Computed values

CaYCu2 [Fm-3m]; DFT (r2SCAN); volume 21.0 Å³/atom
orthorhombic MgCu5In7 [No. 44]; DFT (r2SCAN); volume 18.7 Å³/atom